Compound, Symmetry, Case, Functional, Remark, Highest-frequency Γ mode without LO–TO splitting [1/cm]
rhombohedral K2BaSnI6, "R3, no. 146", +0.8% uniaxial strain along [11-20], MACE-MPA-0 (machine-learned potential), without LO-TO splitting, 100
tetragonal Ni2CuPb, "I4/mmm, no. 139", -, PET-OMat-S (machine-learned potential), without LO-TO splitting, 206
tetragonal MnFe2Co, "I4/mmm, no. 139", -, MEAM (force field), without LO-TO splitting, 256
NbVO5, Pmn21, "+2.4% biaxial strain in the (001) plane, other dimensions held", DFT (PBEsol), without LO-TO splitting, 969